[HSE06] Si dangling bond (backed by two C and one N) with an added F near the nitrided SiO2/4H-SiC(11-20) interface, 0.7 Å on the 4H-SiC side of interface 2 (remark: one site in one model): net spin magnetic moment in charge state 0 = 0.00 μ_B, minimum bond length at the F atom (F–Si bond), charge state 0 = 1.586 Å, intrinsic atomic orbital charge, F atom, q = 0 = -0.53 e
[DD-PBE0 on HSE06 geometries] cassiterite (SnO2), Sb(Sn)-V(Sn) associate, charge -2, spin 1/2, about C1 symmetry, nucleus: Sn with 6 O at 2.04 to 2.09 Å, 3.98 Å from the atom with the most spin (remark: not fully relaxed): Voronoi spin population of the atom = 0.000 electrons